DFT results

Calculations on TaTi4N5 [No. 12] with r2SCAN yield a heat of formation of -1.77 eV/atom.
With r2SCAN, we obtain for Ga7Fe16Sc6 [No. 225] a rigidity modulus of 49 GPa and a Young modulus of 130 GPa.